At the B3LYP-D4/C-PCM with no outer waters level, aqueous [WOF5(OH)]³⁻ (pentagonal bipyramidal, doublet) shows a shortest bond length from W to F of 2.004 Å, a longest bond length from W to F of 2.124 Å, a bond length from W to oxo of 1.836 Å and a bond length from W to hydroxide of 2.019 Å.